First-principles data

Calculations on Pd3Ni3GeSi2 (No. 6) (uniaxial strain ε = -3% along [100]) with DFT (PBEsol) yield a longest distance from Ni to its first shell of neighbours of 2.832 Å and a mean transverse strain of 1.240 %.
With DFT (PBEsol), we obtain for NiCo2B (No. 62) (under biaxial strain of +2.25% in the (001) plane) a longest distance from Ni to its first shell of neighbours of 2.062 Å and a strain normal to the (001) plane of -2.364 %.
Calculations on ZnFeNiO4 (No. 74) (under biaxial strain of +0.5% in the (100) plane) with DFT (PBE) yield a longest distance from Ni to its first shell of neighbours of 2.103 Å and a strain normal to the (100) plane of -0.488 %.
Calculations on CoNiF4 (No. 65) with DFT (PBE) yield a longest distance from Ni to its first shell of neighbours of 2.047 Å.
Calculations on Ni3Zn3Sn2 (Pmm2) with DFT (PBE) yield a longest distance from Ni to its first shell of neighbours of 3.237 Å.
Calculations on orthorhombic nickel germanide (No. 62) (under biaxial strain of -0.8% in the (001) plane) with DFT (PBE) yield a longest distance from Ni to its first shell of neighbours of 2.827 Å and a strain normal to the (001) plane of 0.860 %.
With DFT (PBEsol), we obtain for NiAl7 (No. 12) (under biaxial strain of -2.25% in the (001) plane) a longest distance from Ni to its first shell of neighbours of 2.791 Å and a strain normal to the (001) plane of 1.831 %.
With DFT (PBEsol), we obtain for ZrNiSi2 (No. 31) (under biaxial strain of -1% in the (010) plane) a longest distance from Ni to its first shell of neighbours of 2.587 Å and a strain normal to the (010) plane of 1.099 %.
With DFT (PBE), we obtain for ordered NiGe0.25Si0.75 (No. 6) (under biaxial strain of +1% in the (001) plane) a longest distance from Ni to its first shell of neighbours of 2.844 Å and a strain normal to the (001) plane of -0.905 %.
Calculations on Mn2FeNi (No. 10) (under biaxial strain of +0.8% in the (001) plane) with DFT (PBE) (remark: doubtful) yield a longest distance from Ni to its first shell of neighbours of 2.545 Å and a strain normal to the (001) plane of -0.229 %.
With DFT (PBE), we obtain for Ni8GeSi3 (Pm) (-1.2% uniaxial strain along [001]) a longest distance from Ni to its first shell of neighbours of 2.867 Å and a mean transverse strain of 0.514 %.
Calculations on Li2NiW2O8 (No. 2) (under biaxial strain of -1% in the (010) plane) with DFT (PBEsol) yield a longest distance from Ni to its first shell of neighbours of 2.108 Å and a strain normal to the (010) plane of 0.782 %.
Calculations on PtNiGeSi (Pmn21) (+2.4% biaxial strain in the (001) plane) with DFT (PBEsol) yield a longest distance from Ni to its first shell of neighbours of 3.105 Å and a strain normal to the (001) plane of -2.526 %.
With DFT (PBE), we obtain for NiCu7 (No. 65) (16 GPa) a longest distance from Ni to its first shell of neighbours of 2.495 Å and a change in volume of -8.405 %.
With DFT (PBEsol), we obtain for Ti2WNiSi4 (No. 6) (under biaxial strain of -3% in the (100) plane) a longest distance from Ni to its first shell of neighbours of 2.987 Å and a strain normal to the (100) plane of 4.066 %.
Calculations on MnFe2Co4Ni5 (No. 47) (4 GPa) with DFT (PBEsol) yield a longest distance from Ni to its first shell of neighbours of 2.456 Å and a change in volume of -1.914 %.
Calculations on LiNiP2O7 (C2) (+0.8% biaxial strain in the (100) plane) with r2SCAN meta-GGA yield a longest distance from Ni to its first shell of neighbours of 2.120 Å and a strain normal to the (100) plane of -0.506 %.
With DFT (PBE), we obtain for Co3Pd2Ni3 (No. 6) (under biaxial strain of +2% in the (001) plane) a longest distance from Ni to its first shell of neighbours of 2.766 Å and a strain normal to the (001) plane of -1.530 %.
With DFT (PBE), we obtain for FeCo2Ni (No. 12) (uniaxial strain ε = +3% along [010]) a longest distance from Ni to its first shell of neighbours of 2.570 Å and a mean transverse strain of -1.003 %.
With DFT (PBEsol), we obtain for Co3NiSi8 (No. 12) (under biaxial strain of -1% in the (001) plane) a longest distance from Ni to its first shell of neighbours of 2.333 Å and a strain normal to the (001) plane of 1.086 %.
Calculations on Ni5Ge3 (No. 15) (uniaxial strain ε = -1% along [001]) with DFT (PBEsol) yield a longest distance from Ni to its first shell of neighbours of 2.871 Å and a mean transverse strain of 0.332 %.
With DFT (PBEsol), we obtain for RuNi3Ge3Si (Pm) (-2.4% biaxial strain in the (001) plane) a longest distance from Ni to its first shell of neighbours of 2.801 Å and a strain normal to the (001) plane of 2.473 %.
With DFT-LDA, we obtain for Fe4Ni (Fmmm) a longest distance from Ni to its first shell of neighbours of 2.377 Å.
With DFT (PBE), we obtain for Mn5NiSnGe (Amm2) a longest distance from Ni to its first shell of neighbours of 2.808 Å.